When an O atom (bonded to 2 Si at 1.63 to 1.65 Å with an angle of 166°; 4.7 Å from the defect's centre; 2.6 Å into the amorphous SiO2 from the Si/SiO2 interface at the channel's lower face) at an O vacancy (charge 0; 0.9 Å into the amorphous Hf0.5Zr0.5O2 from the SiO2/Hf0.5Zr0.5O2 interface nearest the channel's lower face) in a stack of film of Hf0.5Zr0.5O2 on SiO2-covered Si(001) is calculated with PBEsol ΔSCF on HSE06 geometries (remark: atoms' shifts narrowly missed their lab check; one small model of the interface), the O 1s BE shift vs. the same atom without the defect is -0.20 eV, the initial-state component of the O 1s CLS vs. the same atom in the defect-free cell is -0.18 eV and the contribution of final-state screening to the oxygen 1s XPS shift compared with the same atom without the defect is -0.02 eV.
When AlH3(N(CH3)3) adsorbed on Al-terminated Al3Ta(110) precovered with 17.2 Al per nm² (supercell area of 1.4 nm²) is calculated with rev-vdW-DF2, the d_min(Al_ads-Al_surf) is 2.74 Å, the shortest H–Al bond length between adsorbate and surface is 1.74 Å, the Al–N bond length in the adsorbate is 2.09 Å, the longest carbon-nitrogen bond length in the adsorbate is 1.49 Å and the longest aluminum-hydrogen bond length in the adsorbate is 1.79 Å.